crystal, symmetry, theory, E_form [eV per atom], expt.
BeMnGeTe4, I-4, r²SCAN+rVV10, -0.27, -
CsLiMn2As2, P4/nmm, r²SCAN+rVV10, -0.68, -
CsWF7, R3, r²SCAN, -3.02, -
Na6Si2O7, P1, r²SCAN, -2.36, Na6Si2O7 (phase not stated): formation enthalpy -3583 kJ/mol (298 K)